Calculated properties

1. Ni_5 on 2D hexagonal BN (monolayer), most stable configuration found, no reaction with the surface: r2SCAN+rVV10 (remark: this method missed its lab check) average adatom–adatom binding energy per atom of the cluster, isolated-adatom reference (positive = attractive) 1.90 eV, energy to remove one atom from the cluster as an isolated adatom 2.55 eV, formation energy per atom with respect to bulk metal 2.30 eV, average binding energy per atom of the supported cluster, free-atom reference (positive = bound) 2.55 eV, reaction energy for dissociation into adsorbed fragments of 3 and 2 atoms 3.01 eV
2. Si(100)-(2×1), with one H on each dimer atom, Mo atom (in ClMoO2; bonded to 2 O and Cl, and to Si of the surface) of the adsorbed product of the step Si-H* + MoO2Cl2 → Si-MoO2Cl* + HCl, coverage 0.85 per nm²: r2SCAN+rVV10 (remark: the product may have lower forms) smallest bond length d(Mo–O) 1.68 angstrom, distance from Mo to its farthest bonded O neighbor 1.69 angstrom, Mo–Cl bond length 2.26 angstrom, distance from adsorbate Mo to the bonded surface Si atom 2.55 angstrom, height relative to the topmost heavy atom of the surface before adsorption 2.1 angstrom
3. amorphous-phase InGaZnO$_4$, O atom (bonded to 2 In and 1 Ga; 3.11 Å from the defect) at an O vacancy (charge +2; the missing O was bonded to 2 In and 1 Zn; nearest metals In at 2.2 Å, Ga at 2.4 Å, Zn at 2.7 Å, Ga at 3.0 Å and In at 3.0 Å): LAK on r2SCAN geometries (remark: such values missed their lab check; a learned potential made the glass) ¹⁷O QCC (C_Q) 5.37 MHz
4. electron-impact fragmentation of OsH$_2$ gas into the cation OsH⁺ and the atomic anion H⁻: CCSD(T)//ωB97X-D3(BJ) (remark: not checked against measurements) thermochemical onset at 0 K 10.18 eV
5. otherwise H-covered Ge(001)-2×1, reaction SiH2Cl2(g) → SiHCl2* + H* (dissociative adsorption) at the two atoms of one dimer (bare Ge and bare Ge), 2.56 nm² cell: RPBE//r2SCAN+rVV10 (remark: r2SCAN+rVV10 missed its lab check on barriers) activation energy from the adsorbed state 0.52 eV, transition state energy with respect to the isolated reactants 0.73 eV, barrier for the reverse reaction 1.61 eV, energetic span of the reaction path (largest rise from any state to a later one) 0.73 eV
6. an adlayer of CH3O on Al/Ni-terminated NiAl(110), 0.94 nm² cell: rev-vdW-DF2 (remark: not checked against measurements; the surface itself rearranges; at best metastable in rev-vdW-DF2) mean formation energy per adsorbate at 11.7 per nm², referenced to CH$_4$(g), H$_2$O(g) and H$_2$(g) 0.65 eV
7. cubic Y$_2$O$_3$ (space group Ia$\bar{3}$, no. 206), ruthenium replacing yttrium (Ru$_\text{Y}$), at the 8a Wyckoff position, CN = 6 (O), d$_{avg}$ = 2.28 Å, growth conditions most favourable for incorporation, Δμ(Ru) = 0 eV, Δμ(Y) = -6.8 eV, zero = pure element: r2SCAN with HSE06 band edges (remark: not checked against measurements) ΔH$_f$ (E$_F$ = E$_{VBM}$ + E$_g$/2) 1.36 eV
8. a-In–Ga–Zn–O with cation ratio In:Ga:Zn = 3:1:1, O atom (bonded to 4 In; 3.67 Å from the defect) at an O vacancy (charge 0; the missing O was bonded to 1 In and 2 Ga; nearest metals Ga at 1.6 Å, In at 1.7 Å, Ga at 2.4 Å, Zn at 2.6 Å and In at 3.4 Å): r2SCAN (remark: not checked against measurements; a learned potential made the glass; with the core hole its sign may differ) initial-state O 1s core-level shift (CLS) from the mean O binding energy in the defect-free film -0.01 eV, initial-state O 1s core-level binding energy shift relative to the same atom in the defect-free structure -0.17 eV